DFT results

am-SiO2 with a surface OH concentration of 4.1 per nm², C atom (in CH3; bonded to 3 H, and to Si of the surface) of reacted AlMe3 (split into C2H6Al (on O) and CH3 (on Si)), at a coverage of 0.69/nm²
functional: HSE06 ΔSCF on r2SCAN+rVV10 geometries
remark: not checked against measurements; one small patch, and a learned potential made the glass; the surface is metastable, as it has a lower form; other products may be lower
C 1s CLS (reference: C bonded to 3 H and Al in TMAl gas): 1.14 eV